DFT results

* C₁₀H₁₂As₂Cl₄O₂S₂ (space group P2₁/c): r²SCAN+rVV10 Cl 3p PDOS per atom integrated over occupied states 5.3, occupied Cl 3p band center relative to the valence band maximum -3.15 eV